Calculated properties

interstitial H in amorphous InGaZnO4 of low density (5.24 g/cm³), charge -1, with H bonded to Zn at 1.60 Å, and 2.71 Å from the nearest O by r²SCAN (remark: a learned potential made the glass; this method's wavenumbers just missed their lab check) -> wavenumber of the stiffest harmonic H mode 1590 cm-1, net charge on H by Bader partitioning -0.45 e